When the (001) Ag₂F₆La surface (C2/m) (outermost layer Ag, subsurface F) is calculated with DFT (r2SCAN), the moment within spheres of topmost atoms (Ag) is 0.23 μB.
We ran r²SCAN on a learned potential's paths on Eu vacancy hopping in Eu₂S₄Si (P2₁/m) (ion charge: 2, path: the easiest that leads in all three directions) and found that its migration barrier in all three directions is 1.69 eV.
When an Al-on-Zn substitution (Al_{Zn}) in spinel S₄Sc₂Zn is calculated with hybrid DFT (HSE06), the transition level above valence band (+1/0) is 1.55 eV and the transition level below conduction band (+1/0) is 0.02 eV.
When the (211) surface of Pa3Sb4 (I-43d) (ending in Sb over Sb and Pa and, on the other side, ending in Sb over Pa) is calculated with r²SCAN+rVV10, the mean surface energy is 1.17 J/m² and the mean tensile surface stress averaged over directions is 1.0 N/m.
We ran DFT (r2SCAN) on the (010) BiLa₄Pt₂ surface (Cmcm) (outermost layer 2 La, subsurface La and, on the other side, outermost layer La, subsurface Bi) and found that its mean surface energy is 0.97 J/m² and its mean tensile surface stress averaged over directions is -0.3 N/m.
When an O-site vacancy (V_{O}) in lithiowodginite (LiO₈Ta₃) (8f site at (0.15, 0.05, 0.06)) is calculated with r²SCAN with HSE06 band edges (remark: further charges may be stable), the zero phonon line (hole capture at charge +1) is 3.83 eV, the relaxation energy (hole capture at charge +1) is 1.41 eV, the mean phonon energy (hole capture at charge +1) is 59 meV, the lower bound on the Huang Rhys factor (hole capture at charge +1) is 24.1, the classical barrier to nonradiative capture (hole capture at charge +1) is 1.04 eV and the emission peak if radiative (hole capture at charge +1) is 2.42 eV.
We ran r²SCAN with HSE06 band edges on N on F's site in Sr2BN2F (Pnma) (remark: further charges may be stable) and found that its unpaired electrons (charge +3) is 1, its unpaired electrons (charge +1) is 1, its unpaired electrons (charge 0) is 0.00, its unpaired electrons (charge -1) is 1 and its unpaired electrons (charge -2) is 0.00.
We ran hybrid DFT (HSE06) on an O-site vacancy (V_{O}) in β-O₇Si₂Y₂ (C2/m) (multiplicity 2, Wyckoff letter c, fractional position 0, 0, 0.5) (remark: further charges may be stable) and found that its transition level above valence band (+2/0) is 4.19 eV and its transition level below conduction band (+2/0) is 2.40 eV.
We ran DFT (r2SCAN) on a neutral In-site vacancy (V_{In}) in CdInS₄Y (Imma) (indium-rich environment) and found that its unrelaxed formation energy is 6.51 eV and its change of net moment is 1 μB.
When a native Ga interstitial (Gaᵢ) in Bi₃Ga₅O₁₂ (Ia3̄d) is calculated with r²SCAN with HSE06 band edges (remark: further charges may be stable), the transition level above valence band (+3/+1) is 2.92 eV and the transition level below conduction band (+3/+1) is 1.49 eV.
We ran DFT (r2SCAN) on a disordered solid solution of In₀.₇₅Dy₀.₂₅TaO₄ (P2/c) and found that its formation energy is -2.9 eV per atom.
We ran DFT (r2SCAN) on Ca on Zr's site next to interstitial F in monoclinic ZrO2 (P21/c) (remark: Ca_Zr–F_i(-1) can rearrange into a lower defect; the host may rearrange around Ca_Zr–F_i(-1); Ca_Zr–F_i can rearrange into a lower defect) and found that its transition level above valence band (-1/-3) is 1.27 eV.
When antisite Na on the Dy sublattice (Na_{Dy}) in DyNaSe₂ (R3̄m) is calculated with r²SCAN+rVV10 with HSE06 band edges (remark: further charges may be stable; 4f levels left out), the transition level above valence band (-1/-2) is 0.62 eV and the transition level below conduction band (-1/-2) is 1.99 eV.
When a Li-on-Ca substitution (Li_{Ca}) in orthorhombic CaO₃Sn is calculated with DD-RSH-CAM, the transition level above valence band (0/-1) is 2.09 eV and the transition level below conduction band (0/-1) is 3.41 eV.
When the (110) Ge₂MgO₅ surface (C2/c) (outermost layer O, subsurface MgGeO) is calculated with DFT (r2SCAN), the surface energy is 1.3 J/m².
When Fᵢ migration in diamond-cubic Si (charge state +1) is calculated with CCSD(T) embedded in RPA+ (remark: At the lowest form or the saddle a carrier is only weakly bound, and spreads over much of the supercell; HSE06's gap at that k-point is only 0.46 eV in one structure, and the RPA is unsure at small gaps; The program warned of gap_may_close; The region's orbitals weren't clearly set apart from the rest in both structures, so the two regions may not be alike; not checked against measurements), the migration barrier (in all three dimensions) is 1.76 eV.